r2SCAN+U predicts that AlVW2O8 (space group P2/c, no. 13) (remark: without LO-TO splitting) has a highest zone-center phonon of 838 cm-1.
r2SCAN+rVV10 gives C8H16CuF6N4O4V (space group P2/c, no. 13) (remark: has imaginary modes; without LO-TO splitting) a highest zone-center phonon of 3727 cm-1.
r2SCAN predicts that Cs2I3O8(IO3) (space group P63) (remark: has imaginary modes; without LO-TO splitting) has a highest zone-center phonon of 848 cm-1.
r2SCAN gives YScO3 (space group R-3, no. 148) (remark: without LO-TO splitting) a highest zone-center phonon of 620 cm-1.